Sc2TeSe2 [Immm, no. 71] by first-order quasi-harmonic phonons in HSE06 (with r2SCAN's k-mesh correction) → volume at 300 K with vibrations by HSE06 27.31 Å³ per atom, share of the positive part of the expansion at 300 K that modes with a negative Grüneisen parameter cancel, by HSE06 2 %
ZnAl2GeN4 [I-42m] by first-order quasi-harmonic phonons in HSE06 (with r2SCAN's k-mesh correction) → volume at 300 K with vibrations by HSE06 10.94 Å³ per atom, share of the positive part of the expansion at 300 K that modes with a negative Grüneisen parameter cancel, by HSE06 2 %
YP5 [P21/m] by first-order quasi-harmonic phonons in HSE06 (with r2SCAN's k-mesh correction) → volume at 300 K with vibrations by HSE06 20.37 Å³ per atom, share of the positive part of the expansion at 300 K that modes with a negative Grüneisen parameter cancel, by HSE06 3 %
Be8Sn7SiAs16 [I-4, no. 82] by first-order quasi-harmonic phonons in HSE06 (with r2SCAN's k-mesh correction) → volume at 300 K with vibrations by HSE06 21.87 Å³ per atom, share of the positive part of the expansion at 300 K that modes with a negative Grüneisen parameter cancel, by HSE06 6 %